Simulation summary

Ru substituting for Si at the (114)[1-10] symmetric tilt grain boundary in C11b MoSi2, one solute atom per 0.81 nm² by RPBE (remark: not checked against measurements; the fracture surfaces are metastable) -> Rice-Wang change in work of separation per solute atom, solute at its most stable site on either fracture surface (negative if embrittling) 1.22 eV
F-modified Si(100) (13.5 F nm⁻² added to the bare p(2×2) buckled-dimer reconstruction), one impact of a neutral 25 eV Xe atom, perpendicular incidence, aimed 0.1 Å off the highest Si atom, path 1.30 Å from F (0.8 Å above the top) and 1.50 Å from F (0.6 Å above the top), substrate at 0 K, depths from the host's highest atom, positive downward, negative above by r2SCAN molecular dynamics (remark: the slab is thin for this impact; one trajectory, not a mean) -> instantaneous penetration depth of the projectile at 1.3 fs -4.15 Å, instantaneous penetration depth of the projectile at 11.6 fs -3.52 Å, instantaneous penetration depth of the projectile at 22.4 fs -2.88 Å, instantaneous penetration depth of the projectile at 33.8 fs -2.23 Å, instantaneous penetration depth of the projectile at 44.3 fs -1.75 Å, instantaneous penetration depth of the projectile at 49.6 fs -1.57 Å
isolated Co adatom at a close-packed step edge of V(110) by r2SCAN+rVV10 (remark: this method missed its lab check on metal adatoms; the adatom is metastable, as it's lower once it enters or rearranges the surface; functionals disagree on its spin) -> adatom binding energy at the foot of the step, relative to the free atom (negative if bound) -4.739 eV
monoclinic HfO2 in P2_1/c, W-Zr pair (W_{Hf}–Zr_{Hf}), charge +1, spin 1/2, about C1 symmetry, nucleus: O with 1 W at 1.91 Å and 2 Hf at 2.15 to 2.19 Å, 1.91 Å from the atom with the most spin by r2SCAN on HSE06 geometries -> ¹⁷O quadrupole coupling constant 2.67 MHz, net spin within the atom's Voronoi cell 0.031 electrons